First-principles data

MnSn(PO4)2 (P21/m)
functional: r2SCAN+U
manganese 3d occupation number per atom: 5.2
occupied Mn 3d band centre relative to the VBM: -2.18 eV
tin 5s occupation number per atom: 0.6
occupied Sn 5s band centre relative to the VBM: -9.45 eV
tin 5p occupation number per atom: 0.9
occupied Sn 5p band centre relative to the VBM: -6.89 eV